Task: estimate the r2SCAN molecular dynamics result for the recoil ejection of O from the surface of rearranged form of bare monoclinic HfO2(001) (kick along the outward normal to the O atom, which has 3 O-Hf bonds to the surface and lies 1.59 Å below the highest atom, 1.06 nm² cell at 0 K, one trajectory after a recoil of 12.32 eV).
Answer: rise in potential energy 42.37 fs into the simulation 9.36 eV, rise in potential energy 53.25 fs into the simulation 9.91 eV, rise in potential energy 67.79 fs into the simulation 10.37 eV and rise in potential energy 83.99 fs into the simulation 10.53 eV